Simulation summary

According to DFT-r2SCAN, Sc₂NiAs [Fm3̄m] has a magnetic moment per atom of 0.1 μ_B/atom.

At the vdW-DF-cx level, Sm(OH)₂Br [P2₁/m] (remark: 4f moments left out) shows a magnetic moment per atom of 0.0 μ_B/atom.

According to r2SCAN+rVV10, CsAgCoTe₂ [Cccm] has a magnetic moment per atom of 0.0 μ_B/atom.

According to r2SCAN+U, rhombohedral BiFeO₃ has a magnetic moment per atom of 0.0 μ_B/atom. Experiment gives BiFeO3 (perovskite) a saturation moment per atom of 0.01 μB (in a saturating field, 5 K, weak ferromagnetism of canted antiferromagnet, epitaxial film, SQUID magnetometry).

According to r2SCAN+rVV10, PrMgPb₇ [F4̄3m] (remark: 4f moments left out) has a magnetic moment per atom of 0.0 μ_B/atom.

According to DFT-r2SCAN, NaBa₃Ru₂O₉ [P6₃/mmc] has a magnetic moment per atom of 0.0 μ_B/atom.

At the DFT-r2SCAN level, TiMn₂B₄ [Immm] shows a magnetic moment per atom of 0.7 μ_B/atom.

At the DFT-r2SCAN level, NaLiBa2H6 [Fm-3m] shows a magnetic moment per atom of 0.0 μ_B/atom.

According to DFT-r2SCAN, CeAuGa [Imm2] has a magnetic moment per atom of 0.4 μ_B/atom.

At the DFT-r2SCAN level, Co₃Rh₄In [Im3̄m] shows a magnetic moment per atom of 1.2 μ_B/atom.

According to HSEsol, hexagonal ZnTe [P6₃mc] has a magnetic moment per atom of 0.0 μ_B/atom.

According to DFT-PBE, Ba₂LaSc₃O₈ [P4/mmm] has a magnetic moment per atom of 0.0 μ_B/atom.

According to r2SCAN+U+rVV10, LiMnBr₃ [P6₃22] has a magnetic moment per atom of 0.0 μ_B/atom.

At the DFT-r2SCAN level, ZrFeH₆ [F4̄3m] shows a magnetic moment per atom of 0.0 μ_B/atom.

At the DFT-r2SCAN level, FeCo₂ZnC [C2/m] (remark: the magnetic order is undecided) shows a magnetic moment per atom of 0.0 μ_B/atom.

According to DFT-r2SCAN, Li₄RuOsO₇ [P1] has a magnetic moment per atom of 0.0 μ_B/atom.

According to DFT-r2SCAN, TaMnSi [Pnma] has a magnetic moment per atom of 0.7 μ_B/atom.

According to DFT-r2SCAN, Mn₄Ni₃Cu₃Si₂ [Amm2] has a magnetic moment per atom of 0.0 μ_B/atom.

According to DFT-r2SCAN, U₂Ni₃B [P6₃/mmc] has a magnetic moment per atom of 0.5 μ_B/atom.

At the r2SCAN+U level, LiMn₄CrO₈ [Cm] shows a magnetic moment per atom of 0.6 μ_B/atom.

At the DFT-PBE level, CsCaIBr₂ [P4/mmm] shows a magnetic moment per atom of 0.0 μ_B/atom.

According to vdW-DF-cx, Ca5TeSe4 [I4/mmm] has a magnetic moment per atom of 0.0 μ_B/atom.

At the DFT-PBE level, Ti3Pt3Al2 [P63/mcm] shows a magnetic moment per atom of 0.0 μ_B/atom.

According to DFT-r2SCAN, UNiOs [Imma] has a magnetic moment per atom of 0.5 μ_B/atom.

According to DFT-r2SCAN, Co₂Rh₄GaGe [R3̄m] has a magnetic moment per atom of 0.6 μ_B/atom.

At the PBE0 level, MnCl [R-3m] shows a magnetic moment per atom of 0.0 μ_B/atom.

According to r2SCAN+rVV10, Ca2BeWN4 [C2] has a magnetic moment per atom of 0.0 μ_B/atom.

According to r2SCAN+U, Ra₂CrTaO₆ [Fm3̄m] has a magnetic moment per atom of 0.0 μ_B/atom.

According to r2SCAN+rVV10, Ca₂Ni₃O₆ [C2/m] has a magnetic moment per atom of 0.0 μ_B/atom.

According to DFT-r2SCAN, CuCoSnS₄ [Imma] has a magnetic moment per atom of 0.0 μ_B/atom.

According to r2SCAN+U, SrSmFeO₄ [Aem2] (remark: 4f moments left out) has a magnetic moment per atom of 0.0 μ_B/atom.

At the DFT-r2SCAN level, Li₂SmTl₄ [Pmma] (remark: 4f moments left out) shows a magnetic moment per atom of 0.0 μ_B/atom.